compound; space group; case; method; remark; effective mass of electrons [m_e]
Ba2Pb2HfZr3O12; P-4m2; -; SCAN; -; 0.38
Ti2Pt2GaSb; I-42d; -; TASK; doubtful; 0.65
Ba2Sr2HfSnS8; Pm; -; DFT-PBEsol; -; 0.76
AgC4N3 (silver tricyanomethanide); Ima2; freestanding sheet, layer number N = 1; rVV10; -; 2.58
ordered MoS0.6Se1.4; Cm; freestanding sheet, 2-layer; DFT (r2SCAN); -; 0.50
InAl4PSb4; I-4; -; MGGAC; -; 0.33
Li2TlI3; P-4m2; -; hybrid DFT (HSE06); -; 0.47
MgCd5Hg2Se8; Cm; -; WC; doubtful: the gap is so narrow that the bands may be inverted; 0.03
Al2Ga3N3As2; C2; -; DFT (LDA); -; 0.12
Cd4Zn4Te3S5; Cm; -; PBEsol+D3(BJ); -; 0.12
α-bismuth oxide; -; -; DFT-PBEsol; -; 0.99
K2SBrCl5; I4mm; -; DFT-PBEsol; -; 0.45
Rb3NbSeSTe2; Cm; -; r2SCAN+rVV10; -; 1.03
Sn2NiF6; P-3; -; hybrid DFT (HSE06); -; 1.37
TiRhAs; F-43m; -; DFT-PBEsol; -; 0.59
Zn3SeTe2; Cc; -; GAM; -; 0.10